Simulation summary

Q: What does r²SCAN+rVV10 give for the reaction PHC(CH3)3* → PH2* + CH2C(CH3)2(g) (β-hydride elimination; the group's β H atom goes to the P atom that bore the alkyl) at the two atoms of one dimer (Ge-PHC(CH3)3 and Ge-H) on otherwise H-passivated Si(001)-2×1 surface with Ge as the topmost atomic layer (2.36 nm² supercell)?
A: The transition-state interatomic distance of the H–P bond made in the reaction is 1.52 Å, the R(C-H) in the transition-state geometry, bond broken is 1.74 Å, the TS bond length of the shorter of the two P–C bonds that are cleaved is 2.06 Å, the TS bond length of the longer of the two P–C bonds that are cleaved is 2.48 Å and the minimum possible magnitude of the imaginary frequency at the saddle point is 1048 cm^-1.

Task: estimate the rev-vdW-DF2//r²SCAN+rVV10 result for Ti(OiPr)4 adsorbed on 4H-SiC(0001), with one H on each top Si atom (undissociated, 0.64 molecules/nm²) (remark: not checked against measurements).
Answer: adsorption energy E_ads (negative = exothermic) -0.72 eV

Q: What does harmonic transition-state theory on optB88-vdW//rev-vdW-DF2 give for the decomposition of surface-bound BHF₂ to surface-bound BHF and fluorine adatom on W(110) (remark: the same calculation in rev-vdW-DF2 missed its lab check on barriers)?
A: The log10 of the forward rate constant in s⁻¹ at 200 °C is 10.3, the log10 of the forward rate constant in s⁻¹ at 300 °C is 10.8, the log10 of the forward rate constant in s⁻¹ at 400 °C is 11.2, the 300 °C reverse rate constant per site at unit coverages, log10(k/s⁻¹) is 7.3 and the log10 of the reactive sticking probability at 300 °C is 0.0.

Task: estimate the HSE06 on r²SCAN geometries result for a Zn atom (bonded to 4 O at 1.85 to 2.05 Å) in amorphous ternary oxide containing indium and zinc in a mole ratio of 1 to 2 (pristine, quenched model 2) (remark: such values missed their lab check; a learned potential made the glass).
Answer: ⁶⁷Zn quadrupolar coupling constant C_Q -30.7 MHz

Task: estimate the r²SCAN + Landauer transport result for Sn at the Σ3 (110) twist grain boundary in bcc Mo (substituting for Mo, 1.19 solute atoms per nm²) (remark: this method missed its lab check on pure metals' clean boundaries; may not be converged).
Answer: change in specific resistance relative to the clean grain boundary 0.167 fΩ m², area-normalized resistance 0.927 fΩ m², average electron reflection coefficient 51.7 % and Landauer conductance per unit area 0.5583 ×10¹⁵ S/m²

Task: estimate the HSE06 ΔSCF on r²SCAN+rVV10 geometries result for an O atom (bonded to H and C; donating an H bond to O) of intact adsorbed HCOOH on hydroxylated (-111) surface of monoclinic HfO₂ with 2.3 terminal and 2.3 bridging OH groups per nm² (coverage = 0.76/nm2) (remark: not checked against measurements; at best metastable, as a reacted form is lower).
Answer: ΔBE(O 1s) vs. O bonded to H and C in HCOOH(g) -1.71 eV

Task: estimate the r²SCAN result for an O atom (bonded to 3 In at 2.02 to 2.10 Å) in amorphous In-Ga-Zn oxide (In:Ga:Zn = 5:1:3) (defect-free, quenched sample 2) (remark: such values missed their lab check; a learned potential made the glass).
Answer: electric quadrupole coupling constant C_Q of the O-17 nucleus 5.13 MHz and EFG asymmetry parameter η 0.53

Q: What does HSE06 on r²SCAN geometries give for an O atom (bonded to 3 Ga; to 2 Ga without the defect; 3.04 Å from the defect) at an O vacancy (charge 0; the missing O was bonded to 3 Ga; nearest metals Ga at 1.7 Å, Ga at 1.9 Å, Ga at 3.1 Å, Ga at 3.2 Å and Ga at 3.7 Å) in glassy Ga₂O₃ (remark: such values missed their lab check; a learned potential made the glass; includes a lasting rearrangement of the glass)?
A: The electric quadrupole coupling constant C_Q of the O-17 nucleus is -5.39 MHz.

Q: What does HSE06 on r²SCAN geometries give for an H atom (neighbours In at 1.84 Å (which has 4 O), In at 2.00 Å (4 O); nearest O at 2.65 and 2.74 Å) at an O vacancy holding one H (charge +1; as H on metal; the missing O was bonded to 2 In and 1 Zn; nearest metals In at 2.0 Å, In at 2.2 Å, Zn at 2.6 Å, Ga at 3.4 Å and Ga at 3.6 Å) in glassy InGaZnO₄ (remark: such values missed their lab check, which had only other elements; a learned potential made the glass; includes a lasting rearrangement of the glass)?
A: The quadrupolar coupling C_Q(²H) is 0.045 MHz and the EFG asymmetry parameter η is 0.64.

Q: What does ωB97M(2)//PBE0-D3(BJ) give for the gas-phase reaction BBr3(CO) → BBr3 + CO (remark: this method missed its lab check)?
A: The ΔH_diss(298 K) of the bond is 3.0 kJ/mol.

Q: What does ωB97M-V//ωB97X-D3(BJ) give for gaseous Ir(CO)(N2) (name: carbonyl(dinitrogen)iridium) (remark: not checked against measurements)?
A: The vertical ionization energy is 8.22 eV and the adiabatic ionisation energy is 8.13 eV.

Q: What does RPBE//r²SCAN+rVV10 give for the etch step (*O)3SiF + PF5(g) → (*O)2SiF2 + *OPF4 (PF5 breaking the Si-O back bond) on amorphous SiO₂ surface with a coverage of 4.1 OH/nm² (site: Si, initial bonds: F 1.56 Å, O 1.61 Å, O 1.62 Å, O 1.63 Å, bond broken: 1.61 Å, cell area: 1.45 nm²) (remark: r2SCAN+rVV10 missed its lab check on barriers; one patch of a glass that a learned potential made; one site of one small amorphous model; the surface is metastable, as it has a lower form)?
A: The activation energy from the adsorbed state is 1.60 eV, the TS energy relative to isolated reactants is 1.64 eV, the activation energy of the reverse reaction is 0.74 eV and the overall barrier height (largest energy of any state relative to any preceding state) is 1.64 eV.

Task: estimate the transition-state theory on rev-vdW-DF2//r²SCAN+rVV10 result for the reaction O-H* + HfCl4 → O-HfCl3* + HCl at a full inhibitor layer of (dimethylamino)trimethylsilane (bound by SiMe3(NMe2) + H* → SiC3H9* + C2H7N; 3.9 per nm²), less one molecule per cell, on OH-terminated amorphous Ta₂O₅ (4.7 OH nm⁻²) (A = 1.27 nm², P = 10 Pa) (remark: not checked against measurements; one patch of a glass that a learned potential made; the slab has a lower form; with estimated vibrations).
Answer: log₁₀ of the net reaction rate per surface site (s⁻¹) at 150 °C, side reactions ignored -4.3, log₁₀ of the net reaction rate per surface site (s⁻¹) at 250 °C, side reactions ignored -3.6 and log₁₀ of the net reaction rate per surface site (s⁻¹) at 350 °C, side reactions ignored -3.1

Task: estimate the PBEsol at r²SCAN's lattice result for the Mg_Zr–C_O pair in monoclinic ZrO₂ (charge +2, at a 3-fold site of O, C1 symmetry, local vibrational mode: the 3rd highest of 3) (remark: its lab check passed, but had no case like this; may lie within the host's longitudinal optical band).
Answer: harmonic frequency ω 797 cm^-1

Q: What does r²SCAN + Boltzmann transport with a constant mean free path give for Na₃AgIn₂ [Fd-3m] (r2SCAN-relaxed structure) (remark: this method missed its lab check; may not be converged)?
A: The ordinary R_H at 295 K (low-field limit, negative if electron-like) is 5.83 ×10⁻¹⁰ m³/C.

Task: estimate the HSE result for Ru_In in cubic In₂O₃ (at the 8a Wyckoff position with 6 O nearest neighbours, average distance 2.18 Å).
Answer: E_ZPL (hole capture, initial charge +1) 1.33 eV, Franck–Condon relaxation energy on hole trapping by the +1 charge state 0.71 eV, mean phonon energy E_ph for capture of a hole by the +1 charge state 66 meV, HR factor S, lower limit (h⁺ capture, charge state +1) 10.8, classical NMP hole-capture barrier (initial charge state +1) 0.13 eV and peak emission energy E_em for hole capture at charge +1 (if radiative) 0.62 eV

Q: What does PBEsol ΔSCF on r²SCAN+rVV10 geometries give for a surface Ru atom (bonded to 9 Ru, and to N and Si of the adsorbate; level with the adsorbate-free surface's top heavy atom) beside reacted trisilylamine (split into H6NSi3 (on Ru) and 3 × H (on Ru)) on bare (0001)-oriented ruthenium surface (coverage = 0.99/nm2) (remark: its lab check passed, but had no case like this; other products may be lower)?
A: The Ru 3d5/2 core-level binding energy relative to E_F (calibrated against one experimental peak) is 279.93 eV and the binding energy offset of the ruthenium 3d5/2 photoemission peak from the substrate's own peak is -0.07 eV.

Q: What does r²SCAN give for an O atom (bonded to 1 Ga and 3 Zn at 1.90 to 2.08 Å) in non-crystalline In–Ga–Zn oxide with [In]:[Ga]:[Zn] = 1:1:4 (pristine, quenched model 4) (remark: such values missed their lab check; a learned potential made the glass)?
A: The electric quadrupole coupling constant C_Q of the O-17 nucleus is -3.62 MHz and the EFG asymmetry parameter η is 0.36.

Task: estimate the r²SCAN+rVV10 result for the reaction SiH2Br2(g) → SiH2Br* + Br* (dissociative adsorption) at the two atoms of one dimer (bare Si and bare Si) on otherwise H-covered Si(001)-2×1 (2.36 nm² cell) (remark: not checked against measurements).
Answer: adsorption energy prior to reaction (negative values indicate binding) -0.50 eV and reaction energy relative to the separated reactants -2.60 eV

Q: What does DD-RSH-CAM + a hydrogenic model with r²SCAN's band mass give for Br_O in rutile SnO₂ [P4₂/mnm] (remark: the host's gap may be too wide; this method missed its lab check)?
A: The (0/+) thermodynamic transition level above the valence band edge is 4.12 eV and the (0/+) thermodynamic transition level below the conduction band edge is 0.03 eV.

Q: What does r²SCAN with semicore states give for a Zn atom (bonded to 4 O at 1.95 to 2.06 Å) in non-crystalline In–Ga–Zn oxide with [In]:[Ga]:[Zn] = 4:2:3 (pristine, quenched model 5) (remark: such values missed their lab check; a learned potential made the glass)?
A: The ⁶⁷Zn quadrupolar coupling constant C_Q is -11.0 MHz.

Task: estimate the DFT-LDA result for polar Pca2₁ Hf₀.₅Zr₀.₅O₂ containing Y on 6.25% of cation sites together with compensating O-site vacancies on 1.56% of O sites (Hf₁₅Zr₁₅Y₂O₆₃ SQS (one configuration), (001) film strained biaxially by +1%, collective polarization reversal with role reversal of polar and spacer layers) (remark: not checked against measurements).
Answer: energy barrier for polarization reversal 37.8 meV per formula unit, energy offset of the reversed-polarization state from the starting state, without dopant migration 15.4 meV per formula unit and half the switched polarization along c 48.6 μC/cm2

Q: What does r²SCAN give for polar orthorhombic (Pca2_1) ZrO₂, Gd on 6.25% of cation sites, Sc on 6.25% of cation sites, compensating O vacancies on 3.12% of O sites (zero stress, single Zr₂₈Gd₂Sc₂O₆₂ SQS, lowest-energy unconstrained switching path found, 32 f.u. reversed) (remark: not checked against measurements; a more distorted form of the stress-free polar phase is lower)?
A: The energy barrier for polarization reversal is 17.7 meV per formula unit.

Task: estimate the r²SCAN on r²SCAN+rVV10 geometries result for an O atom (in CHO; bonded to C, and to Si of the surface) of reacted HCOOH (split into OH (on Si) and CHO (on Co and Si)) on uncovered (111) face of CoSi₂ with a terminal silicon–cobalt–silicon trilayer (coverage = 0.91/nm2) (remark: other products may be lower).
Answer: initial-state Bader charge of O (no core hole) -1.31 e, q_Bader(O) with the core hole (hole charge included) -0.83 e and change in adsorbate Bader electron population from the ground state to the core-hole state (overestimates electron transfer) 0.75

Task: estimate the RPBE result for LiPt₇ [Fm-3m] (remark: not checked against measurements).
Answer: squared intraband plasma frequency in energy units, ħ²ω_p² 43.7 eV²

Q: What does r²SCAN+rVV10 give for ethanol adsorbed on model native oxide of W: a-WO₃, 4.1 OH nm⁻² (surface cell area 1.46 nm²) (remark: not checked against measurements; one patch of a glass that a learned potential made)?
A: The energy of molecular adsorption, with negative values meaning bound is -1.01 eV.

Task: estimate the r²SCAN result for diffusion of the interstitial N along the Σ3 (111)[1-10] symmetric tilt grain boundary in CsCl-type RuAl (remark: not checked against measurements).
Answer: migration barrier along [1-10] 1.18 eV, migration barrier along [11-2] 1.18 eV, excess migration barrier over bulk for the easiest direction -0.79 eV and migration barrier in the easiest direction minus the bulk's, plus the segregation energy -0.54 eV

Q: What does r²SCAN+rVV10 give for monoclinic (P21/c) HfO2 with Sc on 6.25% of the cation sites and compensating vacancies on 1.56% of the O sites (clamped to the polar phase's (111) plane at -1% biaxial strain, in its own lowest orientation, one quasi-random Hf30Sc2O63 cell) (remark: the monoclinic phase is strongly distorted)?
A: The theoretical density is 9.715 g cm⁻³ and the effective polar vibrational mode frequency is 299 cm^-1.

Task: estimate the r²SCAN on r²SCAN+rVV10 geometries result for the adsorbed product of the step N-H* + Ti(NMe2)4 → N-Ti(NMe2)3* + HNMe2 on NH₂- and NH-covered beta-phase Si₃N₄(0001) (6.0 and 6.0 per nm², respectively) (coverage = 0.67/nm2) (remark: the product may have lower forms).
Answer: adsorbate-induced vacuum level shift relative to the adsorbate-free surface -0.03 eV

Task: estimate the ωB97M-V/SMD//B3LYP-D4 result for the first intermediate in the aqueous oxidation of the Si-H bond of Si(OH)F2-H by peracetic acid (3 further explicit waters, etchant at 1 mol/L, multistep oxidation; at this point: adduct).
Answer: Wiberg bond index of the Si–H bond to the leaving group 0.83, q_IAO(central Si) 1.72 e and intrinsic atomic orbital (IAO) charge of the departing hydrogen -0.25 e

Task: estimate the HSE06 on r²SCAN geometries result for an O atom (bonded to 1 In and 2 Ga; 3.76 Å from the defect) at an O vacancy holding one H (charge +1; as H on metal; the missing O was bonded to 1 In and 3 Ga; nearest metals Ga at 1.8 Å, In at 2.0 Å, Ga at 2.5 Å, Ga at 2.7 Å and Ga at 3.0 Å) in amorphous ternary oxide containing indium and gallium in a mole ratio of 1 to 1 (remark: such values missed their lab check; a learned potential made the glass).
Answer: electric quadrupole coupling constant C_Q of the O-17 nucleus 5.39 MHz

Q: What does B2GP-PLYP-D3(BJ)//ωB97X-D3(BJ) give for gaseous Mo(EtCp)2⁺ (quartet, cation of: bis(ethylcyclopentadienyl)molybdenum)?
A: The ΔE_el(quartet → doublet) is 0.09 eV.